cesium sodium tantalum oxide Cs2NaTa3O9 (P-3m1, no. 164) by HISS+SOC => m_e* 0.42 mₑ
KTaF6 (Fm-3m) by DFT (r2SCAN) (remark: doubtful) => m_e* 8.00 mₑ